Calculated properties

r2SCAN predicts that Bi2CrSbS6 (P21/m) (remark: the magnetic order is undecided) has a maximum local moment m_max of 2.79 μB, a μ_0M of 0.14 T and an energy gain of the FM state over the most stable alternative spin configuration of 0.0 meV per magnetic atom.
r2SCAN gives Lu6Co19Ru4 (F-43m, No. 216) a maximum local moment m_max of 2.12 μB, a μ_0M of 0.98 T, a magnitude of the spin polarisation of the Fermi-level density of states of 56 % and an energy gain of the FM state over the most stable alternative spin configuration of 30 meV per magnetic atom.
r2SCAN predicts that Cr2NiIn (C2/m, No. 12) has a maximum local moment m_max of 2.94 μB, a μ_0M of 0.02 T and a magnitude of the spin polarisation of the Fermi-level density of states of 15 %.
r2SCAN predicts that NaCa3RuO6 (R-3c, No. 167) has a maximum local moment m_max of 1.55 μB, a μ_0M of 0.00 T and an energy gain of the FM state over the most stable alternative spin configuration of -29 meV per magnetic atom.
r2SCAN+U predicts that Ni2ScNbO6 (R3, No. 146) has a maximum local moment m_max of 1.69 μB.
r2SCAN gives Ti6IrCu (F4132) (remark: the magnetic order is undecided) a maximum local moment m_max of 0.38 μB, a μ_0M of 0.00 T, a magnitude of the spin polarisation of the Fermi-level density of states of 2 % and an energy gain of the FM state over the most stable alternative spin configuration of -3 meV per magnetic atom.
r2SCAN+rVV10 gives Cu2OF2 (Fddd, No. 70) a maximum local moment m_max of 0.67 μB, a μ_0M of 0.00 T and an energy gain of the FM state over the most stable alternative spin configuration of -21 meV per magnetic atom.
r2SCAN gives Cu2Cr3S5 (P6/mmm, No. 191) a maximum local moment m_max of 2.87 μB, a μ_0M of 0.00 T, a magnitude of the spin polarisation of the Fermi-level density of states of 0.00 % and an energy gain of the FM state over the most stable alternative spin configuration of -80.2 meV per magnetic atom.
r2SCAN+rVV10 gives NiAs2S4 (R-3m, No. 166) a maximum local moment m_max of 1.30 μB, a μ_0M of 0.00 T and an energy gain of the FM state over the most stable alternative spin configuration of -3 meV per magnetic atom.
r2SCAN predicts that NiPd3Se (P21, No. 4) (remark: the magnetic order is undecided) has a maximum local moment m_max of 0.09 μB, a μ_0M of 0.02 T, a magnitude of the spin polarisation of the Fermi-level density of states of 4 % and an energy gain of the FM state over the most stable alternative spin configuration of 0.0 meV per magnetic atom.
r2SCAN gives TlRuO3 (P-31c, No. 163) a maximum local moment m_max of 1.35 μB, a μ_0M of 0.00 T and an energy gain of the FM state over the most stable alternative spin configuration of -253 meV per magnetic atom.
r2SCAN predicts that TiIn2Ge (I4/mmm, No. 139) (remark: the magnetic order is undecided) has a maximum local moment m_max of 0.27 μB, a μ_0M of 0.04 T, a magnitude of the spin polarisation of the Fermi-level density of states of 7 % and an energy gain of the FM state over the most stable alternative spin configuration of 2 meV per magnetic atom.